formula & case & method & remark & result \\
\hline
amorphous ternary oxide containing gallium and zinc in a mole ratio of 2 to 1 & O atom (bonded to 3 Ga and 1 Zn; 2.74 Å from the defect) at interstitial H (charge +1; as a hydroxyl; nearest metals Zn at 2.2 Å, Zn at 2.4 Å, Zn at 2.5 Å, Ga at 2.7 Å and Zn at 2.9 Å) & DFT (r2SCAN) & not checked against measurements; a learned potential made the glass; without the cell's charged background, about 0.2 eV higher per unit of positive charge; with the core hole its sign may differ & O 1s BE shift (initial state only) vs. mean O BE of the defect-free film -0.38 eV; O 1s binding energy shift without final-state effects, relative to the same atom in the absence of the defect 0.11 eV \\
a-InGaZnO$_4$ model prepared by cooling at 3 K/ps & O atom (bonded to 1 In and 2 Ga; 2.71 Å from the defect) at interstitial H (charge -1; as a hydroxyl; nearest metals Ga at 2.2 Å, In at 2.5 Å, Zn at 2.6 Å, Ga at 2.7 Å and Ga at 2.8 Å) & DFT (r2SCAN) & not checked against measurements; a learned potential made the glass; it may ionize in a larger cell; metals trap two of the electrons, and in HSE06 such forms are almost never as stable as charge +1; includes a lasting rearrangement of the glass; without the cell's charged background, about 0.2 eV higher per unit of positive charge; with the core hole its sign may differ & O 1s BE shift (initial state only) vs. mean O BE of the defect-free film 0.38 eV; O 1s binding energy shift without final-state effects, relative to the same atom in the absence of the defect 0.10 eV \\
amorphous multicomponent oxide with In, Ga and Zn cations in a mole ratio of 4:1:1 & O atom (bonded to 3 In and 1 Zn; 2.81 Å from the defect) at interstitial H (charge +1; as a hydroxyl; nearest metals Zn at 2.3 Å, In at 2.6 Å, Ga at 2.7 Å, In at 2.7 Å and In at 2.9 Å) & DFT (r2SCAN) & not checked against measurements; a learned potential made the glass; includes a lasting rearrangement of the glass; without the cell's charged background, about 0.2 eV higher per unit of positive charge; with the core hole its sign may differ & O 1s BE shift (initial state only) vs. mean O BE of the defect-free film 0.29 eV; O 1s binding energy shift without final-state effects, relative to the same atom in the absence of the defect 0.06 eV \\
amorphous In-Ga-Zn oxide (In:Ga:Zn = 1:1:4) & O atom (bonded to 1 In and 3 Zn; 3.07 Å from the defect) at an O vacancy holding one H (charge +1; as H on metal; the missing O was bonded to 4 Zn; nearest metals Zn at 1.9 Å, Zn at 2.1 Å, Zn at 2.4 Å, Zn at 2.8 Å and Zn at 2.9 Å) & DFT (r2SCAN) & not checked against measurements; a learned potential made the glass; without the cell's charged background, about 0.2 eV higher per unit of positive charge; with the core hole its sign may differ & O 1s BE shift (initial state only) vs. mean O BE of the defect-free film 0.03 eV; O 1s binding energy shift without final-state effects, relative to the same atom in the absence of the defect 0.13 eV \\
amorphous multicomponent oxide with In, Ga and Zn cations in a mole ratio of 1:1:2 & O atom (bonded to 1 In, 1 Ga and 1 Zn; 3.31 Å from the defect) at interstitial H (charge -1; as H on metal; nearest metals Zn at 1.8 Å, In at 1.9 Å, Zn at 2.9 Å, Ga at 3.0 Å and Zn at 3.2 Å) & DFT (r2SCAN) & not checked against measurements; a learned potential made the glass; usually not the lowest form at this charge; without the cell's charged background, about 0.2 eV higher per unit of positive charge; with the core hole its sign may differ & O 1s BE shift (initial state only) vs. mean O BE of the defect-free film -0.28 eV; O 1s binding energy shift without final-state effects, relative to the same atom in the absence of the defect -0.06 eV \\
In$_2$O$_3$ with an amorphous structure & O atom (bonded to 4 In; 3.41 Å from the defect) at interstitial H (charge -1; as a hydroxyl; nearest metals In at 2.6 Å, In at 2.7 Å, In at 2.7 Å, In at 2.8 Å and In at 2.9 Å) & DFT (r2SCAN) & not checked against measurements; a learned potential made the glass; it may ionize in a larger cell; metals trap two of the electrons, and in HSE06 such forms are almost never as stable as charge +1; without the cell's charged background, about 0.2 eV higher per unit of positive charge; with the core hole its sign may differ & O 1s BE shift (initial state only) vs. mean O BE of the defect-free film 0.21 eV; O 1s binding energy shift without final-state effects, relative to the same atom in the absence of the defect 0.00 eV \\
amorphous multicomponent oxide with In, Ga and Zn cations in a mole ratio of 10:1:1 & O atom (neighbours In at 2.03 Å (which has 6 O), In at 2.04 Å (6 O), In at 2.05 Å (6 O); 3.25 Å from the defect) at interstitial H (charge -1; as H on metal; nearest metals In at 1.8 Å, In at 2.1 Å, Ga at 2.9 Å, In at 3.6 Å and In at 3.7 Å) & DFT (r2SCAN) & not checked against measurements; a learned potential made the glass; usually not the lowest form at this charge; without the cell's charged background, about 0.2 eV higher per unit of positive charge; with the core hole its sign may differ & O 1s BE shift (initial state only) vs. mean O BE of the defect-free film -1.07 eV; O 1s binding energy shift without final-state effects, relative to the same atom in the absence of the defect -0.72 eV \\
amorphous multicomponent oxide with In, Ga and Zn cations in a mole ratio of 1:3:2 & O atom (neighbours Ga at 1.85 Å (which has 4 O), Ga at 1.93 Å (4 O), Ga at 2.05 Å (5 O)), defect-free, quenched sample 2 & DFT (r2SCAN) & not checked against measurements; a learned potential made the glass & O 1s BE shift (initial state only) vs. mean O BE of the defect-free film 0.43 eV \\
amorphous multicomponent oxide with In, Ga and Zn cations in a mole ratio of 1:2:1 & O atom (bonded to 1 In and 2 Ga; 3.41 Å from the defect) at interstitial H (charge -1; as a hydroxyl; nearest metals Ga at 2.5 Å, Ga at 2.6 Å, Zn at 2.6 Å, In at 2.8 Å and Ga at 2.8 Å) & DFT (r2SCAN) & not checked against measurements; a learned potential made the glass; it may ionize in a larger cell; metals trap two of the electrons, and in HSE06 such forms are almost never as stable as charge +1; without the cell's charged background, about 0.2 eV higher per unit of positive charge; with the core hole its sign may differ & O 1s BE shift (initial state only) vs. mean O BE of the defect-free film -0.29 eV; O 1s binding energy shift without final-state effects, relative to the same atom in the absence of the defect -0.19 eV \\
amorphous ternary oxide containing indium and gallium in a mole ratio of 3 to 1 & O atom (bonded to 2 In and 1 Ga; 3.24 Å from the defect) at an O vacancy (charge +2; the missing O was bonded to 4 In; nearest metals In at 2.4 Å, In at 2.5 Å, In at 2.6 Å, In at 3.1 Å and In at 3.2 Å) & DFT (r2SCAN) & not checked against measurements; a learned potential made the glass; includes a lasting rearrangement of the glass; without the cell's charged background, about 0.2 eV higher per unit of positive charge; with the core hole its sign may differ & O 1s BE shift (initial state only) vs. mean O BE of the defect-free film -0.44 eV; O 1s binding energy shift without final-state effects, relative to the same atom in the absence of the defect 0.03 eV \\
amorphous In-Ga-Zn oxide (In:Ga:Zn = 4:2:3) & O atom (bonded to 2 In, 1 Ga and 1 Zn; to 2 In and 1 Zn without the defect; 2.49 Å from the defect) at interstitial H (charge -1; as H on metal; nearest metals In at 1.8 Å, In at 2.1 Å, Zn at 2.5 Å, Ga at 2.5 Å and Zn at 3.2 Å) & DFT (r2SCAN) & not checked against measurements; a learned potential made the glass; usually not the lowest form at this charge; without the cell's charged background, about 0.2 eV higher per unit of positive charge; with the core hole its sign may differ & O 1s BE shift (initial state only) vs. mean O BE of the defect-free film -0.15 eV; O 1s binding energy shift without final-state effects, relative to the same atom in the absence of the defect -0.01 eV \\
amorphous In-Zn oxide (In:Zn = 1:2) & O atom (bonded to 4 Zn; 2.78 Å from the defect) at an O vacancy holding two H (charge 0; as two H on metals; the missing O was bonded to 2 In and 2 Zn; nearest metals Zn at 1.9 Å, In at 2.1 Å, In at 2.2 Å, Zn at 3.0 Å and Zn at 3.3 Å) & DFT (r2SCAN) & not checked against measurements; a learned potential made the glass; with the core hole its sign may differ & O 1s BE shift (initial state only) vs. mean O BE of the defect-free film 0.19 eV; O 1s binding energy shift without final-state effects, relative to the same atom in the absence of the defect -0.20 eV \\
amorphous ternary oxide containing indium and gallium in a mole ratio of 2 to 1 & O atom (neighbours Ga at 1.95 Å (which has 5 O), Ga at 2.11 Å (4 O), In at 2.15 Å (5 O), In at 2.22 Å (5 O); 2.49 Å from the defect) at an O vacancy holding two H (charge 0; as two H on metals; the missing O was bonded to 3 In and 1 Ga; nearest metals Ga at 1.9 Å, In at 2.2 Å, In at 2.3 Å, In at 2.5 Å and In at 3.4 Å) & DFT (r2SCAN) & not checked against measurements; a learned potential made the glass; with the core hole its sign may differ & O 1s BE shift (initial state only) vs. mean O BE of the defect-free film 0.27 eV; O 1s binding energy shift without final-state effects, relative to the same atom in the absence of the defect 0.21 eV \\
amorphous multicomponent oxide with In, Ga and Zn cations in a mole ratio of 1:4:1 & O atom (bonded to 3 Ga; 2.69 Å from the defect) at an O vacancy holding one H (charge -1; as H on metal; the missing O was bonded to 1 In and 2 Ga; nearest metals Ga at 1.4 Å, In at 1.9 Å, Ga at 2.1 Å, In at 3.4 Å and Ga at 3.5 Å) & DFT (r2SCAN) & not checked against measurements; a learned potential made the glass; metals trap two of the electrons, and in HSE06 such forms are almost never as stable as charge +1; without the cell's charged background, about 0.2 eV higher per unit of positive charge; with the core hole its sign may differ & O 1s BE shift (initial state only) vs. mean O BE of the defect-free film 0.14 eV; O 1s binding energy shift without final-state effects, relative to the same atom in the absence of the defect -0.28 eV \\
Ga$_2$O$_3$ with an amorphous structure & O atom (bonded to 3 Ga; 3.81 Å from the defect) at an O vacancy (charge +2; the missing O was bonded to 3 Ga; nearest metals Ga at 1.9 Å, Ga at 2.1 Å, Ga at 2.3 Å, Ga at 3.0 Å and Ga at 3.1 Å) & DFT (r2SCAN) & not checked against measurements; a learned potential made the glass; includes a lasting rearrangement of the glass; without the cell's charged background, about 0.2 eV higher per unit of positive charge; with the core hole its sign may differ & O 1s BE shift (initial state only) vs. mean O BE of the defect-free film 0.15 eV; O 1s binding energy shift without final-state effects, relative to the same atom in the absence of the defect 0.21 eV \\
amorphous multicomponent oxide with In, Ga and Zn cations in a mole ratio of 2:3:1 & O atom (bonded to 2 In and 2 Zn; 3.78 Å from the defect) at an O vacancy (charge 0; the missing O was bonded to 2 In, 1 Ga and 1 Zn; nearest metals Ga at 1.6 Å, In at 1.7 Å, Zn at 2.1 Å, In at 2.5 Å and In at 3.5 Å) & DFT (r2SCAN) & not checked against measurements; a learned potential made the glass; with the core hole its sign may differ & O 1s BE shift (initial state only) vs. mean O BE of the defect-free film 0.37 eV; O 1s binding energy shift without final-state effects, relative to the same atom in the absence of the defect 0.04 eV \\